First-principles data

formula	symmetry	functional	energy of mixing from HgZnTe2 and HgCdTe2 in the P-4m2 structure [meV/atom]
Hg2ZnCdTe4	I-42m	revPBE+D3(BJ)	-2.399